First-principles data

ordered YSc1.5Al0.5N3 in P3m1, +1.5% biaxial (0001) strain at constant perpendicular cell length by PET-OMat-S (machine-learned potential) → energy relative to the unstrained cell 7.608 meV/atom, mean in-plane stress, positive in tension 6.522 GPa
Ti2V2Si3Ge in Pm, -2.4% uniaxial strain along [100] by MACE-MPA-0 (machine-learned potential) → energy relative to the unstrained cell 7.237 meV/atom, uniaxial stress, positive in tension -6.907 GPa
lithium chloride (LiCl) in P6_3mc, uniaxial ε_[0001] = +1.6%, ε_⊥ = 0 by RPBE → energy relative to the unstrained cell 0.631 meV/atom, uniaxial stress, positive in tension 0.535 GPa
platinum mercury oxide (PtHgO2) in P2_1/c, +1% uniaxial strain parallel to [010] by SevenNet-0 (machine-learned potential) (remark: doubtful: it relaxed to a cell whose proportions differ from the given one's by over 8%) → energy relative to the unstrained cell 0.132 meV/atom, uniaxial stress, positive in tension 0.283 GPa
barium strontium titanium oxide (Ba2SrTi3O9) in Cmmm, +0.8% uniaxial strain parallel to [100] by SevenNet-l3i5 (machine-learned potential) → energy relative to the unstrained cell 0.639 meV/atom, uniaxial stress, positive in tension 1.989 GPa
intermetallic Fe2CoNi in P4/mmm, -2.25% biaxial (001) strain at constant perpendicular cell length by MEAM (force field) → energy relative to the unstrained cell 15.71 meV/atom, mean in-plane stress, positive in tension -10.24 GPa
aluminum tantalum oxide (AlTaO4) in C2/m, sheared by +1.5% between the [010] and [001] axes by GGA-PBE → energy relative to the unstrained cell 0.603 meV/atom, shear stress 1.058 GPa
gallium aluminum oxide (GaAlO3) in R32, +2% biaxial (0001) strain at constant perpendicular cell length by GGA-PBEsol → energy relative to the unstrained cell 12.28 meV/atom, mean in-plane stress, positive in tension 10.83 GPa
Mg2Zn3O5 in Imm2, -1% biaxial strain in the (001) plane by rigid-ion Morse (force field) → energy relative to the unstrained cell 0.553 meV/atom, mean in-plane stress, positive in tension -0.771 GPa
ordered ZnSn0.5Si0.5O3 in R3, +2% (11-20) biaxial strain by PET-MAD-S 1.6 (machine-learned potential) → energy relative to the unstrained cell 9.122 meV/atom, mean in-plane stress, positive in tension 7.227 GPa
ordered BiSbSe1.5Te1.5 in Cm, sheared by +1.12% between the [001] and [010] axes by PBE+D3(BJ) → energy relative to the unstrained cell 0.334 meV/atom, shear stress 0.312 GPa
As2S3, sheet, +2% uniaxial strain in its plane, at right angles to a shortest lattice vector by PET-MAD-S 1.6 (machine-learned potential) → energy relative to the unstrained cell 0.647 meV/atom, uniaxial stress, positive in tension 0.193 N/m